First-principles data

| Formula | Symmetry | Case | Functional | Result | experimental value |
|---|---|---|---|---|---|
| ordered Ga0.5In0.5As | Pmc2_1, No. 26 | - | LAK | theoretical minimum direct energy gap 0.781 eV | Ga0.5In0.5As (alloy, F-43m): band gap 0.75 eV |
| MgLa2HfO6 | R-3, No. 148 | - | PBEsol | theoretical minimum direct energy gap 4.434 eV | - |
| Al4CO4(0 1 0) surface | Cmc2_1, No. 36 | d_slab = 8.6 Å | HSE06@PBE | theoretical minimum direct energy gap 2.196 eV | - |
| BeCd3S4(1 0 0) surface | I-42m, No. 121 | d_slab = 8.4 Å | HSEsol | theoretical minimum direct energy gap 1.598 eV | - |
| MgCuP(10-10) surface | P6_3mc, No. 186 | d_slab = 6.8 Å | r²SCAN+rVV10 | theoretical minimum direct energy gap 0.640 eV | - |
| Na2PdH6(1 1 1) surface | Fm-3m, No. 225 | d_slab = 8.3 Å | HSE06 | theoretical minimum direct energy gap 4.461 eV | - |
| RbK5P2 | P3m1 | - | HSE06 | theoretical minimum direct energy gap 0.850 eV | - |
| BaWN3 | C2/m | (110) surface, 14.9 Å film | HSE06 | theoretical minimum direct energy gap 2.094 eV | - |
| Ba4TeI4 | C2/m | (110) surface, 9.2 Å film | HSE06 | theoretical minimum direct energy gap 0.269 eV | - |
| RbPO3 | P2_1/c, No. 14 | - | r2SCAN | theoretical minimum direct energy gap 6.064 eV | - |
| Sn2PtS6 | C2/m, No. 12 | two-dimensional crystal, 2L | HSE12s | theoretical minimum direct energy gap 2.603 eV | - |
| BaCa2P2(10-11) surface | P-3m1, No. 164 | d_slab = 10.8 Å | HISS | theoretical minimum direct energy gap 2.553 eV | - |
| Ga3B2P3Sb2(11-20) surface | R3m, No. 160 | d_slab = 7.5 Å | r²SCAN+SOC | theoretical minimum direct energy gap 1.095 eV | - |
| Ag2GaBS4 | I-4, No. 82 | - | HISS | theoretical minimum direct energy gap 3.510 eV; mh* (harmonic average over directions) 0.808 mₑ | - |
| Ca3SnSe4(1 1 0) surface | P4/mmm, No. 123 | d_slab = 11.8 Å | HSE03 | theoretical minimum direct energy gap 1.851 eV | - |
| USeO5 | P2_1/m, No. 11 | two-dimensional crystal, 2L | HSE06+D3(BJ) | theoretical minimum direct energy gap 4.210 eV | - |
| GaS2 | P-1 | sheet, 1 layer | HSE06+D3 | theoretical minimum direct energy gap 2.308 eV; mh* (harmonic average over directions) 2.171 mₑ | - |
| Al6AsSb5 | C2, No. 5 | - | HSE06 | theoretical minimum direct energy gap 1.703 eV; mh* (harmonic average over directions) 0.205 mₑ | - |
| AgCuSnTe3 | P21/m | (010) surface, 6.4 Å film | HISS | theoretical minimum direct energy gap 0.509 eV | - |
| SrW2O6(0 1 0) surface | C2/m, No. 12 | d_slab = 13.2 Å | PBEsol | theoretical minimum direct energy gap 1.464 eV | - |
| ordered As2S1.5Te1.5 | Cm, No. 8 | two-dimensional crystal, 1-layer-thick film | HSE06@PBE | theoretical minimum direct energy gap 1.576 eV | - |
| BeZnS2 | Pmn21 | (100) surface, 10.8 Å film | HSE06 | theoretical minimum direct energy gap 4.173 eV | - |
| ordered AlAs0.5Sb0.5(11-20) surface | P3m1, No. 156 | d_slab = 8.3 Å | HSE12 | theoretical minimum direct energy gap 2.106 eV | - |
| RaSr2F6 | I4/mmm | - | r2SCAN | theoretical minimum direct energy gap 6.869 eV | - |